| Crystal | Space group | Theory | Elastic stiffness coefficient c44 [GPa] | Poisson's ratio νH in the Hill approximation | Aggregate compressional wave velocity VP [km s⁻¹] | vt (polycrystal) [km s⁻¹] | Debye temperature from elastic constants [K] |
|---|---|---|---|---|---|---|---|
| YbHBr | No. 129 | DFT (r2SCAN) | 13.47 | 0.194 | 2.578 | 1.588 | 193.2 |